Simulation summary

Calculations on aqueous [ReO2(C6H6O7)(OH)(H2O)] (distorted octahedral, singlet, ligand bound by 1 alcohol O and 1 carboxyl O, protonated at carboxyl O ×2; ligand, in any protonation state: citrate) with B3LYP-D4/C-PCM with no outer waters yield a bond length from Re to the ligand's alcohol O of 1.913 Å, a bond length from Re to the ligand's carboxyl O of 2.097 Å, a shortest bond length from Re to oxo of 1.697 Å, a longest bond length from Re to oxo of 1.707 Å, a bond length from Re to hydroxide of 1.888 Å and a bond length from Re to water of 2.287 Å.